First-principles data

Within PBEsol, CsCl-type CsBr in Pm$\bar{3}$m is found to have a calculated min. direct gap of 4.455 eV. In the lab, CsBr (Pm-3m) shows a band gap of 7.3 eV (CsCl type, mostly low-temperature values).

Within HSE06, trigonal MgZnAsCl in P3m1 is found to have a calculated electronic band gap of 0.39 eV.

Within SevenNet-l3i5 (machine-learned potential), tetragonal K$_2$TaSbO$_6$ in P4/mmm is found to have a lowest Γ-point phonon frequency excluding acoustic modes (imaginary reported as negative) of 20.54 cm^-1.

Within PBE, hexagonal CoNiP (remark: doubtful) is found to have an electronic DOS in a window of about ±0.2 eV centered on the Fermi energy of 0.578 states/eV per atom.